Simulation summary

Q: What does DFT (r2SCAN) give for Au4CuInSn6 in R3?
A: The a-axis lattice constant is 7.662 Å and the c-axis length is 16.45 Å.

Task: estimate the DFT (r2SCAN) result for F(O) in La5B2N4O2 in No. 2 (1/4 substitution).
Answer: a-axis lattice constant 3.665 Å, b-axis length 6.522 Å, c-axis length 9.055 Å, average bond length at the dopant site (7 nearest neighbors) 2.789 Å and volumetric strain based on volume per atom 0.594 %

Q: What does DFT (r2SCAN) give for Ir7Mn in No. 139?
A: The a-axis lattice constant is 5.422 Å and the c-axis length is 7.680 Å.

Task: estimate the hybrid DFT (HSE06) result for InLaOSe2 in No. 39.
Answer: a-axis lattice constant 13.41 Å, b-axis length 5.818 Å, c-axis length 5.928 Å, D_calc 6.142 g/cc, nearest-neighbor distance averaged over all atoms 2.482 Å and shortest interatomic distance 2.389 Å